{"compound": "Y-Ru-Cu-Zn compound Y4RuCu2Zn", "space_group": "#166", "system": "Cd_Cu defect, site fraction 1/8", "method": "PET-OMat-S (machine-learned potential)", "substitution energy E_sub [eV]": -0.05}
{"compound": "Ru-Rh compound RuRh8", "space_group": "#139", "method": "PET-OMat-S (machine-learned potential)", "volume [Å^3/atom]": 14.0}
{"compound": "Au-Zn compound Au3Zn", "space_group": "#187", "system": "Ga_Zn defect, site fraction 1/9", "method": "HSE06", "remark": "doubtful: it includes the strain energy of another functional's geometry", "substitution energy E_sub [eV]": -0.10}
{"compound": "Tl5F3Br2", "space_group": "C2/m", "system": "(010) surface, 8.6 Å film", "method": "HSE03+SOC", "E_vac − E_VBM [eV]": 5.83}
{"compound": "bcc Mo", "system": "Sr_Mo defect, 6.25% Sr substitution", "method": "vdW-DF-cx", "density of states within about 0.4 eV of the Fermi energy [states/eV per atom]": 0.647}
{"compound": "CdI2-type SiS2", "system": "Zn_Si defect, site fraction 1/9", "method": "MGGAC", "calculated widest DOS gap near the Fermi level EF [eV]": 1.898, "calculated energy separation between the highest filled and lowest empty states [eV]": 0.000}
{"compound": "Tl5HgNb2S8 (thallium mercury niobium sulfide)", "space_group": "#5", "system": "small pair separation", "method": "PBEsol", "pairwise interaction energy ΔE_int (positive = repulsive) [eV]": -0.763}
{"compound": "TaMo3S6Se2", "space_group": "P-6m2", "system": "Cl substituting for Se, 1 in 8", "method": "optB88-vdW", "remark": "doubtful: it includes the strain energy of another functional's geometry", "substitution energy E_sub [eV]": -1.44}
{"compound": "Mg4La3", "space_group": "I4/mmm", "system": "neutral La interstitial, 35-atom cell", "method": "r2SCAN", "density of states within about 0.4 eV of the Fermi energy [states/eV per atom]": 0.836}
{"compound": "YBi3C6N12", "space_group": "R3", "method": "MACE-MPA-0 (machine-learned potential)", "polycrystalline transverse sound velocity [km s⁻¹]": 2.038, "Debye temperature from elastic wave velocities [K]": 265.7}
{"compound": "Ga2AlPAs2", "space_group": "P3m1", "system": "Be substituting for Al (next to 1 As and 3 P), 1 in 8", "method": "HSE06", "calculated widest DOS gap near the Fermi level EF [eV]": 1.841, "calculated energy separation between the highest filled and lowest empty states [eV]": 0.000}
{"compound": "LaPt3Sn", "space_group": "P2", "system": "Bi substituting for Sn, 1 in 6", "method": "vdW-DF-cx", "density of states within about 0.4 eV of the Fermi energy [states/eV per atom]": 0.419}
{"compound": "NpTe", "space_group": "Fm-3m", "system": "(110) surface, 4.3 Å film", "method": "r2SCAN+SOC", "magnetic moment per atom [Bohr magnetons per atom]": 2.44}
{"compound": "Mn2As2O7(110) surface", "space_group": "#12", "system": "thickness t = 15.7 Å", "method": "HSE06", "remark": "not the ground state", "surface energy [J/m2]": 0.41}
{"compound": "ordered Cd0.75Hg0.25Te(11-20) surface", "space_group": "#156", "system": "thickness t = 4.6 Å", "method": "HSE06", "surface energy [J/m2]": 0.15}
{"compound": "B2 TiRu", "system": "Zn_Ru defect, site fraction 1/16", "method": "r2SCAN", "lattice parameter along the a axis [Å]": 3.070, "mean dopant–neighbour distance over the 8 closest atoms [Å]": 2.678, "relative variation of the volume per atom [%]": 0.308}